Simulation summary

1. In3GaPAs3(010) slab (Cm, monoclinic), 6.3 Å film: GW (G0W0@PBEsol) calculated smallest direct gap 1.673 eV
2. Ti6IrGe2 (P-62m, hexagonal), neutral Ge on the Ti site (14-fold site), 27-atom cell: PBEsol density of states within about 0.4 eV of the Fermi level 0.918 states/eV per atom